DFT results

Task: estimate the r2SCAN result for Cu3PdCa2As4 (#115).
Answer: Cu–As nearest-neighbor distance 2.36 angstrom, Pd–As nearest-neighbor distance 2.53 angstrom and Ca–As nearest-neighbor distance 3.19 angstrom

Q: What does r²SCAN+rVV10 give for GaCdRb2Sb2 (#72)?
A: The magnitude of the Sb quadrupole coupling constant is 132 MHz and the frequency of the uppermost Sb NQR line is 37.9 MHz.

Task: estimate the HSE06 result for Ca3Mn2AmO8 (P4mm).
Answer: max abs(m) in Am atomic spheres 5.26 μB and max abs(m) in Mn atomic spheres 3.05 μB

Q: What does r²SCAN+SOC give for NaRbCsCl3 (#11)?
A: The band gap E_g including spin-orbit coupling (r2SCAN) is 5.31 eV.